Simulation summary

crystal  case  theory  remark  result
Si3Ge (P-4m2) with Te on 6.25% of the Ge sites (7.5×10²⁰ cm⁻³)  ordered alloy, periodic array of neutral dopants, at the undoped r2SCAN lattice, no spin-orbit coupling  TASK on r2SCAN geometries  not checked against measurements  dopant scattering potential for electrons (rms matrix element times cell volume, between states 0.57 Å⁻¹ apart and 0.21 eV from the band edge) 67 eV Å³
F-43m 3C-SiC with 0.926% Bi occupancy of the C site (4.5×10²⁰ cm⁻³)  non-SOC calculation, ordered array of neutral impurities, host at its undoped r2SCAN lattice constants  LAK on r2SCAN geometries  not checked against measurements  dopant scattering potential for electrons (rms matrix element times cell volume, between states 1.44 Å⁻¹ apart and 0.00 eV from the band edge) 240 eV Å³
ZnO (space group P63mc) with 1.39% In occupancy of the Zn sites (5.9×10²⁰ In atoms per cm³)  non-SOC calculation, ordered array of neutral impurities, host at its undoped r2SCAN lattice constants  TASK on r2SCAN geometries  not checked against measurements  dopant scattering potential for electrons (rms matrix element times cell volume, between states 0.40 Å⁻¹ apart and 0.54 eV from the band edge) 180 eV Å³
SiGe (F-43m) with Sb replacing 1.56% of the Si atoms (3.7×10²⁰ cm⁻³)  periodically doped ordered alloy, neutral impurities, r2SCAN cell parameters from before doping, excluding SOC  LAK on r2SCAN geometries  not checked against measurements  dopant scattering potential for electrons (rms matrix element times cell volume, between states 0.57 Å⁻¹ apart and 0.04 eV from the band edge) 3 eV Å³
heavily silicon-doped GaAs (F-43m, 1.4×10²¹ dopant atoms/cm³ on 6.25% of the gallium sites)  non-SOC calculation, ordered array of neutral impurities, host at its undoped r2SCAN lattice constants  TASK on r2SCAN geometries  not checked against measurements  dopant scattering potential for electrons (rms matrix element times cell volume, between states 1.11 Å⁻¹ apart and 0.41 eV from the band edge) 27 eV Å³
InGaZnO4 (R3m) with Si on 11.1% of the Ga sites (1.4×10²¹ cm⁻³)  crystal with Ga and Zn in separate layers, periodic array of neutral dopants, at the undoped r2SCAN lattice, no spin-orbit coupling  DFT (r2SCAN)  not checked against measurements  dopant scattering potential for electrons (rms matrix element times cell volume, between states 0.73 Å⁻¹ apart and 1.51 eV from the band edge) 18 eV Å³
InGaZnO$_4$:Lu (R3m, 11.1% substitution on the In site, [Lu] = 1.4×10²¹ cm⁻³)  crystalline, separate Ga and Zn layers, periodic dopants (q = 0), undoped r2SCAN cell, w/o SOC  LAK on r2SCAN geometries  not checked against measurements  dopant scattering potential for electrons (rms matrix element times cell volume, between states 0.73 Å⁻¹ apart and 1.51 eV from the band edge) 29 eV Å³
hexagonal ZnO (P63mc) with Al substituting for 6.25% of the Zn atoms (2.6×10²¹ cm⁻³)  non-SOC calculation, ordered array of neutral impurities, host at its undoped r2SCAN lattice constants  DFT (r2SCAN)  not checked against measurements  dopant scattering potential for electrons (rms matrix element times cell volume, between states 0.60 Å⁻¹ apart and 1.05 eV from the band edge) 14 eV Å³